Calculated properties

Formula	Symmetry	Theory	Remark	Result
Nb3AlN	Cmcm	DFT-r2SCAN	-	density of states within about 0.2 eV of the Fermi level 0.531 states/eV per atom; shear modulus (Hill average) 94.55 GPa; Young's modulus (Hill average) 246.4 GPa; Poisson's ratio (Hill average) 0.303; longitudinal speed of sound in a polycrystal 6.802 km/s; transverse speed of sound in a polycrystal 3.615 km/s
Mg8Ag6AlSn	I4/mmm	DFT (LDA)	doubtful: it includes the strain energy of another functional's geometry	formation energy -0.20 eV per atom